Simulation summary

## Ca<sub>2</sub>AuCuP<sub>2</sub> in P-6m2, (10-10) in-plane biaxial strain of +1%, no out-of-plane cell relaxation
r²SCAN results
remark: without LO-TO splitting
highest-frequency Γ mode without LO–TO splitting: 276 cm⁻¹

## BaMgPd<sub>2</sub>Zn<sub>2</sub> in P-3m1
LDA results
remark: without LO-TO splitting
highest-frequency Γ mode without LO–TO splitting: 262 cm⁻¹

## RaSrF<sub>2</sub> in R-3m
PBEsol results
remark: without LO-TO splitting
highest-frequency Γ mode without LO–TO splitting: 280 cm⁻¹

## Y2HfN in Immm
PBEsol results
remark: without LO-TO splitting
highest-frequency Γ mode without LO–TO splitting: 479 cm⁻¹

## Hf<sub>2</sub>Zr<sub>2</sub>O in P4/mmm
HSE06 results
remark: without LO-TO splitting
highest-frequency Γ mode without LO–TO splitting: 446 cm⁻¹

## V<sub>3</sub>Cu in Cmmm
r²SCAN results
remark: without LO-TO splitting
highest-frequency Γ mode without LO–TO splitting: 278 cm⁻¹

## Pb<sub>4</sub>SSe<sub>2</sub>Te in R3m, (11-20) in-plane biaxial strain of +3%, no out-of-plane cell relaxation
r²SCAN results
remark: without LO-TO splitting
highest-frequency Γ mode without LO–TO splitting: 197 cm⁻¹

## PbBrI in R-3m
LDA results
remark: without LO-TO splitting
highest-frequency Γ mode without LO–TO splitting: 137 cm⁻¹

## L12 Pt3Sn in Pm-3m, -1% biaxial strain in the (001) plane
PBEsol results
remark: without LO-TO splitting
highest-frequency Γ mode without LO–TO splitting: 182 cm⁻¹

## Ba2AuO2Cl in R-3m
PBEsol results
remark: without LO-TO splitting
highest-frequency Γ mode without LO–TO splitting: 590 cm⁻¹

## Sc3ZrO in Pm-3m
PET-OMAD-S (machine-learned potential) results
remark: without LO-TO splitting
highest-frequency Γ mode without LO–TO splitting: 362 cm⁻¹

## Si<sub>4</sub>GeSn<sub>3</sub> in R3
MACE-MPA-0 (machine-learned potential) results
remark: without LO-TO splitting
highest-frequency Γ mode without LO–TO splitting: 312 cm⁻¹

## CsNa<sub>2</sub>BiBr<sub>6</sub> in R3
r2SCAN+D4 results
remark: without LO-TO splitting
highest-frequency Γ mode without LO–TO splitting: 172 cm⁻¹

## ScAsS3Se in P1, #1, on the lattice of GaAsS3Se
PBEsol results
remark: without LO-TO splitting
highest-frequency Γ mode without LO–TO splitting: 384 cm⁻¹

## chalcopyrite MgSiAs2 in I-42d
r2SCAN+D3(BJ)-ATM results
remark: without LO-TO splitting
highest-frequency Γ mode without LO–TO splitting: 398 cm⁻¹

## Ce<sub>2</sub>Rh in R-3m
SevenNet-0 (machine-learned potential) results
remark: doubtful: it relaxed to a cell whose proportions differ from the given one's by over 8%; without LO-TO splitting
highest-frequency Γ mode without LO–TO splitting: 85 cm⁻¹

## Li2LuYSe4 in P2/m
PBEsol results
remark: without LO-TO splitting
highest-frequency Γ mode without LO–TO splitting: 267 cm⁻¹

## MnCo2Pt in P4/mmm
r²SCAN results
remark: without LO-TO splitting
highest-frequency Γ mode without LO–TO splitting: 270 cm⁻¹

## Zr<sub>4</sub>AlC<sub>2</sub>Sb in P-6m2
MACE-MPA-0 (machine-learned potential) results
remark: without LO-TO splitting
highest-frequency Γ mode without LO–TO splitting: 470 cm⁻¹

## Cs<sub>2</sub>Li<sub>2</sub>ThO<sub>4</sub> in C2/m
HSE06 results
remark: without LO-TO splitting
highest-frequency Γ mode without LO–TO splitting: 567 cm⁻¹

## CrCoPd<sub>2</sub> in P4/mmm
HISS results
remark: doubtful: it relaxed to a cell whose proportions differ from the given one's by over 8%; without LO-TO splitting
highest-frequency Γ mode without LO–TO splitting: 233 cm⁻¹

## K<sub>3</sub>GeSe<sub>3</sub> in C2/m
PBEsol results
remark: without LO-TO splitting
highest-frequency Γ mode without LO–TO splitting: 291 cm⁻¹

## PtPdAg<sub>4</sub> in Pmmm
HSE06 results
remark: without LO-TO splitting
highest-frequency Γ mode without LO–TO splitting: 175 cm⁻¹

## Pd2Au3In3 in P-62m
PET-OMat-S (machine-learned potential) results
remark: without LO-TO splitting
highest-frequency Γ mode without LO–TO splitting: 177 cm⁻¹

## MgAu<sub>2</sub>ZnGa in P3m1
PET-MAD-S 1.6 (machine-learned potential) results
remark: without LO-TO splitting
highest-frequency Γ mode without LO–TO splitting: 274 cm⁻¹

## Sr2SSe in R3m
PBEsol results
remark: without LO-TO splitting
highest-frequency Γ mode without LO–TO splitting: 222 cm⁻¹

## YNiB<sub>2</sub> in Amm2
MACE-MPA-0 (machine-learned potential) results
remark: without LO-TO splitting
highest-frequency Γ mode without LO–TO splitting: 903 cm⁻¹

## In<sub>4</sub>AlSb<sub>3</sub>As<sub>2</sub> in Imm2, in the Ga<sub>4</sub>AlSb<sub>3</sub>As<sub>2</sub> lattice
SevenNet-0 (machine-learned potential) results
remark: without LO-TO splitting
highest-frequency Γ mode without LO–TO splitting: 342 cm⁻¹

## HfNiP in P-6m2
r²SCAN results
remark: without LO-TO splitting
highest-frequency Γ mode without LO–TO splitting: 445 cm⁻¹

## L10 NiFe, +1.2% shear deformation between [001] and [100]
r²SCAN results
remark: without LO-TO splitting
highest-frequency Γ mode without LO–TO splitting: 307 cm⁻¹

## In<sub>5</sub>AlP<sub>4</sub>Sb<sub>2</sub> in P3m1, +1.5% [1-100] uniaxial strain
PBEsol results
remark: without LO-TO splitting
highest-frequency Γ mode without LO–TO splitting: 406 cm⁻¹

## K<sub>4</sub>H<sub>2</sub>ClBr in P2/m, under 4 GPa
r2SCAN+D3(BJ) results
remark: without LO-TO splitting
highest-frequency Γ mode without LO–TO splitting: 804 cm⁻¹